Simulation summary

crystal & symmetry & system & method & remark & ionization potential [eV] \\
\hline
(110) Ag2BS4Sb surface & Pmn2_1 & BS termination above S, from the bulk band edges & HSE06 & - & 6.1 \\
PrSc3(BO3)4 & C2/c & (001) surface, ending in O over O and B, from the bulk band edges & HSE06 & 4f levels left out & 8.0 \\